Formula, Space group, System, Method, Remark, Result
the reaction Cu(iPr-amd)* → Cu(CH3CH(CH2)NC(CH3)NCH(CH3)CH3)* + H* on Al-terminated θ-CuAl2(001) precovered with 21.9 Cu per nm², -, "1.83 nm² cell, iPr-amd: N,N'-diisopropylacetamidinate", harmonic transition-state theory on rev-vdW-DF2, "this method missed its lab check on clean surfaces' barriers; the surface itself rearranges; the layer rearranges into a lower form than its reference; counts from the reactant's rearranged layer; the top may be too high, as its layer is in a higher form than the reactant's; the layer is metastable; may be too fast, as any rise to the separated fragments isn't counted", log10 k_f(200 °C) in s⁻¹ 0.6; log10 k_f(300 °C) in s⁻¹ 2.6; log10 k_f(400 °C) in s⁻¹ 4.0
CHCHCHCCCHO* → CCHCHCCCHO* + H* on Rh(211), -, -, r2SCAN+rVV10//rev-vdW-DF2, the same calculation in rev-vdW-DF2 missed its lab check; the slab's lower magnetic state isn't used, "E_TS − E_IS, with the adsorbed reactant as initial state 0.34 eV"
polar orthorhombic (Pca21) ZrO2, -, "(001) film with ε_xx = ε_yy = +3% in the film plane, monodomain, index 1 for the long axis, index 3 for the polarization direction relative to fluorite", r2SCAN+rVV10, -, clamped-ion piezoelectric stress constant e33 0.59 C/m²; e33^int -3.16 C/m²; clamped-ion elastic constant C33 397 GPa
gas-phase ion-pair formation e⁻ + SnH3(NMe2) → SnH2(NMe2)⁺ + H⁻ + e⁻, -, -, B2GP-PLYP-D3(BJ)//ωB97X-D3(BJ), not checked against measurements, thermodynamic threshold energy at 0 K 8.94 eV
isolated neutral Ni–Tl atom pair, -, "spin treatment: unrestricted, state: lowest found", scalar-relativistic r2SCAN, -, net number of unpaired spins at a separation of 1.4 Å 1; net number of unpaired spins at a separation of 1.5 Å 1; net number of unpaired spins at a separation of 1.6 Å 1; net number of unpaired spins at a separation of 1.8 Å 1; net number of unpaired spins at a separation of 2 Å 1; net number of unpaired spins at a separation of 2.2 Å 1
tetragonal (P42/nmc) ZrO2:Sc with Sc at a cation-site fraction of 12.5% and compensating V_O at an O-site fraction of 3.12%, -, "fully relaxed Zr28Sc4O62 supercell, one special quasi-random structure", HSE06 on r2SCAN+rVV10 geometries, the same calculation in r2SCAN+rVV10 missed its lab check; the polar phase is strongly distorted, energy relative to the polar o-phase (Pca2_1) -5.2 meV per formula unit
B substituting for Si at the Σ5 (310)[001] symmetric tilt grain boundary in fluorite CoSi2, -, areal solute density 1.12 atoms/nm², PBEsol + Landauer transport, the same calculation in r2SCAN missed its lab check on pure metals' clean boundaries; a lower structure may exist; may not be converged, "excess specific resistance relative to the clean boundary 0.31 fΩ m²; specific resistance 2.54 fΩ m²; ⟨R⟩, average electron reflection probability 67.2 %; Landauer conductance per unit area 0.2649 ×10¹⁵ S/m²"
YNi2Ge2, "I4/mmm, no. 139", "grain-boundary-free, perfectly rough surfaces (p = 0), orientationally averaged", RPBE + a Boltzmann size-effect model, not checked against measurements; its bulk resistivity comes from a calculation that missed its lab check, 295 K resistivity of a 5 nm-thick film 39.8 μΩ-cm; 295 K resistivity of a 10 nm-thick film 33.3 μΩ-cm; 295 K resistivity of a 20 nm-thick film 30.0 μΩ-cm; 295 K resistivity of a 50 nm-thick film 28.1 μΩ-cm
gas-phase reaction SiH2F2 → SiHF + HF, -, -, optB88-vdW//PBE0-D3(BJ), the same calculation in ωB97M-V missed its lab check on main-group barriers, enthalpy of activation at 298 K for a single step 339.3 kJ mol⁻¹
fluorinated (-111)-oriented slab of monoclinic HfO2 with 18.3 × 10¹⁴ fluorine atoms per cm², -, "reaction Hf(OCH3)2* + F* + Si(CH3)3(OCH3)(g) → Hf(OCH3)3* + SiF(CH3)3(g) at a top Hf atom (originally bonded to already come out onto the surface, 6.3 Å from its site, and has 6 F), reconstructed surface, 1.31 nm² cell", rev-vdW-DF2//r2SCAN+rVV10, "not checked against measurements; includes a rearrangement of the surface; the surface has many rebuilt forms, and lower ones may exist; the surface is metastable, as it has a lower form", reaction energy of the ligand's uptake -0.32 eV
beta-Si3N4, -, "vacancy–phosphorus complex (V_N–P_Si), charge +1, spin 1/2, on the N site with 3 Si at a mean 1.74 Å, about C1 symmetry, nucleus: Si with 3 N at 1.72 to 1.75 Å, 3.1 Å from the atom with the most spin", DFT-HSE06, this charge is never the stable one, local spin population from Voronoi analysis 0.142 electrons; s-orbital spin population in the atom's PAW sphere 0.015 electrons; spin-up minus spin-down p occupation in the atom's PAW sphere 0.035 electrons; d contribution to the site's PAW-sphere spin magnetisation 0.010 electrons
gaseous Mo(C4H6)(CO)2⁺, -, cation of: (butadiene)dicarbonylmolybdenum, ωB97M-V//ωB97X-D3(BJ), a ground state's spin is unsure, spin multiplicity of the lowest electronic state 2
"MoO2Cl2/C54-TiSi2(001), clean surface", -, associative (non-dissociative) adsorption at 0.64 nm⁻², r2SCAN+rVV10, "partly dissociated, with a bond stretched by over 18%; the thin slab distorts; the surface is metastable, as it has a lower form; at best metastable, as a reacted form is lower in r2SCAN+rVV10", d_min(Mo_ads-Ti_surf) 3.05 Å; d_min(Cl_ads-Ti_surf) 2.42 Å; d_min(Mo_ads-Si_surf) 2.35 Å; d_min(O_ads-Ti_surf) 1.87 Å; d_min(O_ads-Si_surf) 1.75 Å; maximum change in Mo–O bond length upon adsorption 0.452 Å
amorphous InGaZnO4 of low density (5.24 g/cm³), -, "In atom (bonded to 5 O; 2.74 Å from the defect) at interstitial H (charge -1; as a hydroxyl; nearest metals Ga at 2.5 Å, Ga at 2.7 Å, In at 2.7 Å, Ga at 3.3 Å and Zn at 3.3 Å)", DFT-r2SCAN, "such values missed their lab check, which had only other elements; a learned potential made the glass; metals trap two of the electrons, and in HSE06 such forms are almost never as stable as charge +1; includes a lasting rearrangement of the glass", quadrupole coupling constant C_Q of ¹¹⁵In 184 MHz; EFG asymmetry parameter η 0.20
substitution of C2H3O2⁻ for H2O in aqueous [Au(H2O)4]³⁺ to form [Au(C2H4O2)(OH)(H2O)2]²⁺, -, "ligand, in any protonation state: acetate", PBE0-D3(BJ)/SMD//B3LYP-D4 with no outer waters, the same calculation in ωB97M-V/SMD missed its lab check; the method's mean absolute error on like measurements is 8.8 log units, log10 of the complex formation constant at 25 °C 29.1
L12 ZrIr3, "Pm-3m, no. 221", -, DFT-HSE06, not checked against measurements, "areal ballistic conductance for transport normal to the (001) plane 0.797 ×10¹⁵ S/m²; areal ballistic conductance for transport normal to the (110) plane 0.784 ×10¹⁵ S/m²; areal ballistic conductance for transport normal to the (111) plane 0.808 ×10¹⁵ S/m²; ⟨G/A⟩ in the ballistic limit, averaged over all plane normals 0.797 ×10¹⁵ S/m²"
amorphous Al2O3 film on amorphous InGaZnO4, -, "O atom (bonded to 1 H at 0.99 Å, 1 Ga at 1.88 Å and 1 In at 2.23 Å; bonded to the added H; 3.8 Å into the amorphous InGaZnO4 from the interface) at interstitial H (charge +1; 4.7 Å into the amorphous InGaZnO4 from the interface) in a stack", PBEsol ΔSCF on HSE06 geometries, atoms' shifts narrowly missed their lab check; one small model of the interface; includes a wider rearrangement of the stack; not converged with the cell's size, "O 1s core-electron binding energy shift (ΔCEBE), zeroed at the interior average of the amorphous InGaZnO4 film without the defect 1.63 eV; ΔE_init(O 1s) relative to the mean binding energy inside defect-free a-InGaZnO4 0.77 eV"
clean (110) facet of W, -, "reaction Hf(NMe2)4 → Hf(NMe2)3* + NMe2* (Hf(NMe2)4 = tetrakis(dimethylamido)hafnium) at a full inhibitor layer of trimethoxy(propyl)silane (bound by Si(nPr)(OMe)3 → SiC5H13O2* + CH2O* + ½ H2; 2.0 per nm²), 1.48 nm² supercell, gas pressure 10 Pa", transition-state theory on r2SCAN+rVV10, "not checked against measurements; the inhibitors move aside, over an unknown barrier; the product can fall back, so it assumes a further step that takes 1 s; with estimated vibrations", "log10 of the site-normalised net rate (s⁻¹) at 150 °C, parallel reactions not considered -19.8; log10 of the site-normalised net rate (s⁻¹) at 250 °C, parallel reactions not considered -19.8; log10 of the site-normalised net rate (s⁻¹) at 350 °C, parallel reactions not considered -19.7"
gaseous ScCl2(NHMe)⁺, -, "doublet, cation of: dichloro(methylamido)scandium", ωB97X-D3(BJ), -, stockholder (Hirshfeld) charge on Sc 0.88 e; q_Hirshfeld per Cl atom -0.14 e; Hirshfeld charge on the methylamido ligand 0.41 e; Hirshfeld spin population on the Sc atom 0.05; Hirshfeld spin population per Cl atom 0.00; Hirshfeld spin population on the methylamido ligand 0.95
3C-SiC, "F-43m, no. 216", "copper incorporated on the carbon sublattice, charge state +3, off-site Cu (interstitial–vacancy-like), free-carrier scattering neglected, defect concentration 1×10²⁰ cm⁻³", HSE06 (partly with r2SCAN force constants) + T-matrix and Boltzmann transport, "the same calculation in r2SCAN missed its lab check on dopants that give free carriers; from a small supercell, whose images affect the defect strongly", ⟨τ_ph-def⁻¹⟩ at 2 THz (mass difference only) 0.25 ns⁻¹; ⟨τ_ph-def⁻¹⟩ at 3 THz (mass difference only) 1.6 ns⁻¹; ⟨τ_ph-def⁻¹⟩ at 4 THz (mass difference only) 7.1 ns⁻¹; ⟨τ_ph-def⁻¹⟩ at 6 THz (mass difference only) 110 ns⁻¹; ⟨τ_ph-def⁻¹⟩ at 8 THz (mass difference only) 120 ns⁻¹; ⟨τ_ph-def⁻¹⟩ at 12 THz (mass difference only) 51 ns⁻¹
"Hf0.5Zr0.5O2:Gd (Pca2₁, 6.25% cation-site substitution, 1.56% of O sites vacant for charge balance)", -, "coherently strained (001) film, +3% biaxial, disorder represented by one Hf15Zr15Gd2O63 quasirandom cell, single ferroelectric domain, 1-axis long, 3-axis parallel to the fluorite-referenced polarization", r2SCAN+rVV10, not checked against measurements, "effective thin-film piezoelectric coefficient d33,f (substrate-clamped, along the surface normal) -8.19 pm/V"
amorphous HfO2 with 6.7 OH per 100 Å² of surface, -, "reaction [C2H3O2]* + Hf(MeCp)2Me(OMe) → Me* + [C2H3O2]Hf(MeCp)2(OMe)* (Hf(MeCp)2Me(OMe) = methoxo(methyl)bis(methylcyclopentadienyl)hafnium) at a full inhibitor layer of acetic acid (bound by AcOH + OH* → C2H3O2* + H2O; 6.7 per nm²), 1.19 nm² supercell, gas pressure 10 Pa", transition-state theory on r2SCAN+rVV10, not checked against measurements; one patch of a glass that a learned potential made; other bonds change too; with estimated vibrations, "Arrhenius activation energy of the surface reaction starting from the adsorbed state at 250 °C 1.93 eV; log₁₀ of the Arrhenius prefactor for the surface reaction starting from the adsorbed state, in s⁻¹, at 250 °C 10.8; log10(k/s⁻¹) from the adsorbed state at 250 °C -7.7; log10(k_−1/s⁻¹) for the reverse step at 250 °C 11.1; log10 of the gross forward rate per site in s⁻¹ at 250 °C, not corrected for the reverse reaction -15.1"
Co, Fm-3m, "F trapped at a vacancy, ferromagnetic, F next to 9 Co", RPBE, "rough, from a coarse k-mesh", relaxation volume 2.6 Å3
Cu, Fm-3m, "free-standing 3.1 nm thick (111) film, 15 atomic layers, with 9 F atoms/nm² adsorbed in an ordered layer on the top face, 300 K, current along [1-21]", DFT-r2SCAN, not checked against measurements, ballistic conductance per width G/W at -0.2 eV relative to the Fermi level 38.6 G₀/nm; ballistic conductance per width G/W at -0.1 eV relative to the Fermi level 39.5 G₀/nm; ballistic conductance per width G/W at +0.1 eV relative to the Fermi level 38.4 G₀/nm; ballistic conductance per width G/W at +0.2 eV relative to the Fermi level 38.6 G₀/nm